Calculated properties

diffusion of O along the Mo(110)–TaN(0001) coincidence boundary, with N-terminated WC-type TaN (surface cell ratio 15:14, misorientation 0.4°, ε1 = 1.4% and ε2 = -0.7% in TaN) was studied in r2SCAN (remark: this method missed its lab check; an idealized interface; metastable, as the host can rebuild around the defect), where its solute segregation energy from the preferred site in bulk molybdenum (negative for binding) equals -2.38 eV. Within r2SCAN, N diffusion along the Σ17 (530)[001] symmetric tilt grain boundary in bcc Mo (remark: this method missed its lab check) is found to have a substitutional nitrogen energy relative to the most stable nitrogen state there of 1.19 eV and a relative energy of interstitial N, referenced to the most stable N state there of 0.00 eV. Within harmonic transition-state theory on optB88-vdW//rev-vdW-DF2, the reaction Co(cyclo[CCHCHCHCH])(CO)2* → Co(CO)2* + cyclo[CCHCHCHCH]* on Al/Co-terminated CoAl(110) (remark: the same calculation in rev-vdW-DF2 missed its lab check on barriers; a ligand is bound by another atom than usual; no saddle, and the path may rise further) is found to have a log10 kb (s⁻¹ per site, unit coverages) at 300 °C of 6.4. Within r2SCAN on r2SCAN+rVV10 geometries, a surface O atom (bonded to 3 Cu, and to Al of the adsorbate; 0.4 Å below the adsorbate-free surface's top heavy atom) beside reacted AlMe2(OiPr) (split into C4H10AlO (on Cu and O) and CH3 (on O)) on clean Cu₂O(111) slab (at a coverage of 0.81/nm²) (remark: another termination may be more stable; the surface is metastable, as it has a lower form; includes a rearrangement of the slab; other products may be lower) is found to have a ground-state Bader charge of O of -1.31 e and a Bader charge of O with the core hole (hole charge included) of -0.85 e. a short-circuited metal-insulator-metal stack (metal: Rh(111), insulator: wurtzite Zn₀.₆₇Mg₀.₃₃O(0001)) (8 cation layers thick, ordered alloy with zigzag minority-cation chains, fcc Rh strained to match the film, abrupt interfaces, single domain, layers numbered from the interface the polarization points away from) was studied in r2SCAN+rVV10 (remark: not checked against measurements), where its layer-averaged cation Bader charge (cation layer 1) equals 1.40 e, its layer-averaged cation Bader charge (cation layer 2) equals 1.41 e, its layer-averaged cation Bader charge (cation layer 3) equals 1.41 e, its layer-averaged cation Bader charge (cation layer 4) equals 1.41 e, its layer-averaged cation Bader charge (cation layer 5) equals 1.41 e and its layer-averaged cation Bader charge (cation layer 6) equals 1.41 e. The band of the skeletal bend at Si bonded to three C and O (mixed with the motion of the slab's own bonds; one mode per cell) at the reacting site after the step O-H* + SiMe3(NMe2) → O-SiMe3* + HNMe2 on Si₀.₅Ge₀.₅(100) surface with OH on the dimer Si and H on the dimer Ge, in a zigzag pattern along each row (slab model with a cell area of 1.2 nm²) was studied in PBEsol (remark: not checked against measurements; one random arrangement of the alloy; the product may have lower forms), where its absolute IR intensity A per cell (E-field perpendicular to the surface) equals 2.6 km/mol. The band of the Si-O stretch of OH bonded to Si (mixed with the motion of the slab's own bonds; bend of OH bonded to Si; the lower in wavenumber of 2 such; 2 modes per cell) at the reacting site after the step O-Hf(C5H5)2Cl* + H2O → O-Hf(C5H5)2(OH)* + HCl (earlier: HfCp2Cl2 binds at O-H and loses Cl as HCl) on α-cristobalite SiO₂(101) surface with 4.9 single silanol groups per nm² (slab model with a cell area of 1.6 nm²) was studied in r2SCAN+rVV10 (remark: not checked against measurements; the product may have lower forms), where its absolute IR intensity A per cell (E-field perpendicular to the surface) equals 110 km/mol. Within a mean-field microkinetic model on rev-vdW-DF2 (worse than guessing on published processes), thermal ALD of Rh on Rh(211) from Rh(MeCp)(chd), then H₂O (doses: 10 Pa for 2 s then 100 Pa for 10 s, with 5 s purges, chd: 1,3-cyclohexadiene) (remark: this model missed its lab check; every site acts as a step edge in the model; the precursor already loosens a ligand as it lands; the model has no sink for the precursor's carbon, so any that stays limits growth; by-products leave only because the model's crowding weakens their binding; self-limited growth; growth that counts as self-limited may still rise with the dose) is found to have a net GPC (Rh, 300 °C) of 26 atoms/nm² and a net GPC (Rh, 400 °C) of 21 atoms/nm². Within HSE06 on r2SCAN geometries, a Ga atom (bonded to 5 O; 2.69 Å from the defect) at an O vacancy holding one H (charge +1; as H on metal; the missing O was bonded to 3 In; nearest metals In at 2.1 Å, In at 2.2 Å, In at 2.6 Å, Ga at 2.7 Å and Ga at 3.2 Å) in amorphous indium gallium zinc oxide with an atomic ratio of In:Ga:Zn = 2:1:3 (remark: such values missed their lab check; a learned potential made the glass) is found to have a gallium-71 quadrupolar coupling C_Q of 18.5 MHz. F on O's site next to a vacancy of O in hexagonal La2O3 (space group P-3m1) (in its lowest form at each charge) was studied in r2SCAN (remark: the spin is unsure; the supercell may bias an open shell's anisotropy; not checked against measurements), where its lowest principal value of the elastic dipole tensor for q = -3, EF = E_VBM (positive = expansive) equals 2.6 eV, its intermediate principal value of the force dipole tensor (elastic dipole, positive for dilation of the crystal) in the -3 charge state, EF at the valence band top equals 16.3 eV and its most positive principal value of the elastic dipole tensor for charge state -3, Fermi level pinned at the VBM (positive for an expansive defect) equals 18.6 eV. Within transition-state theory on RPBE with r2SCAN+rVV10's prefactor, a single Pt adatom at a triangular-microfacet step edge (B step) on the (0001) face of Mg (remark: the same calculation in r2SCAN+rVV10 missed its lab check on barriers; the adatom is metastable, as it's lower once it enters or rearranges the surface) is found to have a hopping rate per path along the step edge, at its foot, at 25 °C of 140000 s⁻¹, a hopping rate per path along the step edge, at its foot, at 100 °C of 3.8e+06 s⁻¹, a hopping rate per path along the step edge, at its foot, at 250 °C of 1.6e+08 s⁻¹ and a hopping rate per path along the step edge, at its foot, at 400 °C of 1.3e+09 s⁻¹. Within rev-vdW-DF2, CH₃ on Si-terminated tetragonal MoSi₂(112) with 8.1 preadsorbed Cl atoms per nm² (periodic surface cell of 1.24 square nanometres) (remark: the surface itself rearranges; the layer rearranges into a higher form than its reference, and a lower one may exist; the layer has a lower arrangement that the search missed; may include a further rebuilding of the surface) is found to have a net Bader charge of the adsorbate of -0.57 e, an adsorption-induced work function change of -0.01 eV and a highest harmonic wavenumber of the adsorbate of 3048 cm⁻¹. Within RPBE//rev-vdW-DF2, the reaction Cu(Me-amd)* → Cu* + Me-amd* on Al-terminated θ-CuAl2(001) precovered with 2.2 Me-amd per nm² (1.83 nm² cell, Me-amd: N,N'-dimethylacetamidinate) (remark: the surface itself rearranges; it may split as it lands; the layer has a lower arrangement that the search missed; the saddle has no imaginary mode on a rigid slab; the top lies below the separated reactants or products) is found to have an activation energy from the adsorbed reactant of -0.09 eV. interstitial O near the a-Al₂O₃/a-In₃GaZn₂O₈ interface (in a-In₃GaZn₂O₈, 2.8 Å from interface 1, bonded to 1 In, 1 O and 1 Zn for q = +2, to 1 Al, 2 In and 1 Zn for q = -2) was studied in HISS (remark: one site in one model; not converged with the cell's size; its depth differs with its charge; the same calculation in HSE06 missed its lab check), where its effective U for charge state 0 equals 1.12 eV and its effective U for charge state -1 equals -1.74 eV. Within r2SCAN on r2SCAN+rVV10 geometries, the adsorbed product of the step O-TiBr3* + H2O → O-TiBr2(OH)* + HBr (earlier: TiBr4 binds at O-H and loses Br as HBr) on (001)-oriented anatase TiO₂ after surface hydroxylation (4.7 × 10¹⁴ terminal OH groups/cm²) (at a coverage of 0.78/nm²) (remark: the real surface's full reconstruction is left out; the product may have lower forms) is found to have a vacuum level (VL) shift due to the adsorbate, referenced to the adsorbate-free surface of 0.13 eV. The reaction Si-CH3 + H2S → Si-SH + CH4 of one molecule with one Si-CH3 bond in amorphous carbon-doped silicon oxide (SiCOH) with a methyl/Si molar ratio of unity (represented by Si₂₂C₂₂O₃₃H₆₆) (in the TS for one 1.84 Å bond picked for low TS energy, with 3 O and 1 C on the attacked Si and 3 H and 1 Si on the leaving C, whose other bonds make 111°, 111° and 112° with the reacting bond) was studied in r2SCAN+rVV10 (remark: the glass is a bond-switching model), where its magnitude of the imaginary frequency with all other glass atoms fixed equals 414 cm⁻¹, its d(Si–C) between the attacked and leaving atoms equals 2.16 Å, its distance between the attacked Si and the S of the molecule equals 2.66 Å, its separation of the migrating hydrogen from the molecule-derived sulfur equals 1.91 Å and its d(C_leaving–H_transferred) equals 1.24 Å. the gas-phase protolysis RhCl(CO)2 + CH3SH → Rh(CH3S)(CO)2 + HCl was studied in PW6B95-D3(BJ) on a saddle from the learned potential OrbMol-v2 (remark: not checked against measurements; DFT didn't confirm this saddle), where its singlet transition-state energy without ZPE relative to the free reactants equals -19.5 kJ mol⁻¹. Within r2SCAN, interstitial O at the Σ5 (310)[001] symmetric tilt grain boundary in diamond-cubic Si (most stable site, charge 0, one solute atom per 0.94 nm²) is found to have a shortest O-Si distance from the solute of 1.63 Å and a V_Vor(O solute) of 18.9 Å3. Within RPBE on r2SCAN geometries, vacancy-mediated migration of zinc in tetragonal TaTiN₂ (space group I4₁/amd) (ordered compound, not a random alloy, X_N–V_N pair (X = migrating atom)) (remark: the same calculation in r2SCAN missed its lab check) is found to have an extrinsic diffusion activation energy (fixed vacancy concentration) of 1.97 eV. Within harmonic transition-state theory on optB88-vdW//rev-vdW-DF2, the reaction CH3CCHCCH* → CH3CCHC* + CH* on Al-terminated Ni2Al3(10-11) (remark: the same calculation in rev-vdW-DF2 missed its lab check on barriers) is found to have a log10 k_fwd (s⁻¹) at 200 °C of -1.3, a log10 k_fwd (s⁻¹) at 300 °C of 1.3, a log10 k_fwd (s⁻¹) at 400 °C of 3.1 and a log10 kb (s⁻¹ per site, unit coverages) at 300 °C of -8.0. Within ωB97M-V/C-PCM//B3LYP-D4, cleavage of Si-O in Si(CF₃)(OH)₂-OSiH₃ by F⁻ in water, Si(CF₃)(OH)₂-OSiH₃ being a cluster model of either a low-k film or a silane monolayer (1 M etchant, 3 more waters treated explicitly, associative channel) (remark: this method missed its lab check) is found to have a G_rel of the reactant complex (RC) at 25 °C, with the infinitely separated reactants set to zero of -1.4 kJ mol⁻¹, a Gibbs free energy of the first transition state (Si-F bond formation) relative to the separated reactants at 25 °C of 10.5 kJ mol⁻¹, a Gibbs free energy change for forming the intermediate adduct from the separated reactants at 25 °C of -25.9 kJ mol⁻¹, a Gibbs free energy change ΔG on going from the separated reactants to the second TS (Si–O scission) at 25 °C of 46.2 kJ mol⁻¹ and a Gibbs free energy change from the separated reactants to the product complex at 25 °C of -13.9 kJ mol⁻¹. the gas-phase reaction of Nb(N(CH₃)₂)5 with N₂H₄ to form Nb(N(CH₃)₂)4(NH₂NH) and HN(CH₃)₂ was studied in PW6B95-D3(BJ)//ωB97X-D3(BJ) (remark: the same calculation in ωB97M-V missed its lab check on transition metals' reaction enthalpies), where its ΔH of reaction at 298 K equals -16.2 kJ mol⁻¹. A pair made of a zinc-on-gallium substitution and a zirconium-on-gallium substitution in β-gallium oxide (charge +1, spin 1/2, on the Ga site with 4 O at a mean 1.84 Å and the Ga site with 6 O at a mean 2.00 Å, about C1 symmetry, nucleus: Zr with 6 O at 1.97 to 2.21 Å, part of the defect, 4.67 Å from the atom with the most spin) was studied in DD-PBE0 on HSE06 geometries (remark: the isotropic part is numerically unsure by about 3 MHz; the isotropic part lacks core polarization), where its isotropic ⁹¹Zr HFCC equals -0.01 MHz. Ta migration by the interstitial mechanism in WN (space group Pm-3m) was studied in r2SCAN, where its Q_Bader(Ta), lowest-energy state equals 1.97 e, its μ(Ta) in the lowest-energy state equals 0 μ_B, its defect relaxation volume in the ground state equals 9.3 Å3 and its shortest Ta-N distance in the lowest-energy state equals 2.14 Å.